* NaBaInS<sub>3</sub> (space group Cmcm): HSE06 calculated band gap 2.61 eV